Calculated properties

[r2SCAN] orthorhombic GaLa₄Pd₃ in Pmm2: interband ε2 (0.5 eV) = 75, interband ε2 (0.75 eV) = 49, interband ε2 (1 eV) = 37, interband ε2 (1.25 eV) = 26, interband ε2 (1.5 eV) = 20, interband ε2 (2 eV) = 15
[r2SCAN] tetragonal Ag₃Ba₂GaGe₄ in P4̄m2: interband ε2 (3 eV) = 12, interband ε2 (5 eV) = 6.2
[r2SCAN] rhombohedral Ag₃AlBi₃S₈ in R3̄m: interband ε2 (3 eV) = 20, interband ε2 (5 eV) = 5.6
[r2SCAN] Mg4ZrTa3N8 in R-3m: interband ε2 (3 eV) = 2.7, interband ε2 (5 eV) = 2.6
[r2SCAN] hexagonal La₅Pb₃Sb in P6₃/mcm: interband ε2 (0.5 eV) = 31, interband ε2 (0.75 eV) = 37, interband ε2 (1 eV) = 24, interband ε2 (1.25 eV) = 17, interband ε2 (1.5 eV) = 17, interband ε2 (2 eV) = 18
[r2SCAN] tetragonal Ca₂GaNRu in P4/mmm: interband ε2 (3 eV) = 4.5, interband ε2 (5 eV) = 4.8
[r2SCAN] Sc4MgZn5 in P4/mmm: interband ε2 (0.5 eV) = 51, interband ε2 (0.75 eV) = 31, interband ε2 (1 eV) = 26, interband ε2 (1.25 eV) = 22, interband ε2 (1.5 eV) = 26, interband ε2 (2 eV) = 18
[r2SCAN+U] CrReO4 in C2/m: interband ε2 (0.5 eV) = 5.1, interband ε2 (0.75 eV) = 5.9, interband ε2 (1 eV) = 5.2, interband ε2 (1.25 eV) = 4.7, interband ε2 (1.5 eV) = 5.3, interband ε2 (2 eV) = 7.7